First-principles data

## K2U3O8(IO3)4 (space group P-1), (001) surface, ending in OI (out of O3I) over 2 O (out of O3I) and I
DFT-r2SCAN results
surface energy: 0.32 J m⁻²

## wolframite-type MgMoO4 (space group P2/c), (110) surface, ending in 2 O over MgMo
DFT-r2SCAN results
surface energy: 0.72 J m⁻²

## NbNiB(010) (space group Cmcm), terminated by Ni over Nb
DFT-r2SCAN results
surface energy: 2.96 J m⁻²

## Hf6FeGa2(0001) (space group P-62m), terminated by half a layer of Hf3Fe over Hf3Ga2
DFT-r2SCAN results
surface energy: 2.10 J m⁻²

## Ba8AgN2 (space group C2/m), (110) surface, ending in Ba over Ba and N
r2SCAN+rVV10 results
surface energy: 0.26 J m⁻²

## Ba2PtZn3(111) (space group Fmmm), terminated by 2 Zn over 2 Ba
DFT-r2SCAN results
surface energy: 0.52 J m⁻²

## ditantalum silicide (Ta2Si) (space group Pnma), (210) surface, terminated by Si over Ta
DFT-r2SCAN results
surface energy: 2.43 J m⁻²

## C2H3CuN4S(101) (space group P2_1/c), terminated by H (out of NH) over H (out of NH), C (out of CHS), HS (out of CHS), N (out of NH), CuCN, N, N (out of NH) and NH
r2SCAN+rVV10 results
surface energy: 0.22 J m⁻²